Simulation summary

PBE0-D3(BJ)//ωB97X-D3(BJ) run on the gas-phase ion-pair formation e⁻ + MoCl2(NCMe)2 → MoCl2(NCMe)⁻ + MeCN⁺ + e⁻, NCMe: acetonitrile (remark: not checked against measurements; a ground state's spin is unsure) finished: thermodynamic energy threshold E_thr at 0 K = 10.77 eV
HSE06 on r2SCAN geometries run on Si (Fd-3m), Pt dopant on the Si lattice site at the Shockley partial with 90° between its line and Burgers vector, Burgers vector 1/6⟨112⟩, line along ⟨110⟩, glide plane (111), core structure: glide set, with the double-period reconstruction, one defect per 15.4 Å of line (remark: the same calculation in r2SCAN missed its lab check) finished: Eb to the dislocation (q = 0, Eb > 0 attractive) = 1.20 eV, Eb to the dislocation (q = -1, Eb > 0 attractive) = 1.25 eV
optB88-vdW//rev-vdW-DF2 run on Mo(cyclo[CCHCHCHCH])* on Mo(111) (remark: the same calculation in rev-vdW-DF2 missed its lab check) finished: E_f [reference phases: Mo(s), CH4(g), H2(g)] = 4.20 eV
transition-state theory on optB88-vdW//r2SCAN+rVV10 run on bare W(110) surface, reaction Hf(NMe2)4 → C8H23HfN4* + H* (by C-H scission; Hf(NMe2)4 = tetrakis(dimethylamido)hafnium) at a full inhibitor layer of methanethiol (bound by MeSH → CH3S* + ½ H2; 8.1 per nm²), less one molecule per cell,, lateral cell area 1.48 nm², under 10 Pa of gas (remark: not checked against measurements; a product has no bond to the surface, and might desorb; an unconfirmed saddle; the reference layer relaxed to a lower form; with estimated vibrations) finished: log10(net TOF / s⁻¹) at 150 °C, without competing reactions = -28.3, log10(net TOF / s⁻¹) at 250 °C, without competing reactions = -24.2, log10(net TOF / s⁻¹) at 350 °C, without competing reactions = -21.4
scalar-relativistic MP2 run on Be–Mn pair (neutral atoms, isolated), lowest electronic state found, unrestricted calculation (remark: unlike r2SCAN's) finished: net number of unpaired spins at a separation of 2 Å = 7
ωB97M-V//ωB97X-D3(BJ) run on the gas-phase dissociation GaClI2⁺ → GaI2 + Cl⁺ (remark: not checked against measurements) finished: reaction energy for dissociation at 0 K = 7.34 eV
DFT (r2SCAN) run on V_Al on the Al–Lu-terminated L1_2 Al3Lu(111) surface, without surface reconstruction (remark: not checked against measurements; this ideal face wouldn't be stable in equilibrium) finished: frequency factor from Vineyard theory = 38 THz, abs(ν_imag) at the saddle point = 2.0 THz
DFT (LDA) run on wurtzite AlN with Gd on 16.7% of the cation sites, (0001) film at -1% biaxial strain, one quasi-random Al40Gd8N48 cell, single domain (remark: not checked against measurements) finished: C11 = 316 GPa, C12 = 150 GPa, C13 = 124 GPa, C33 = 308 GPa, C44 = 83 GPa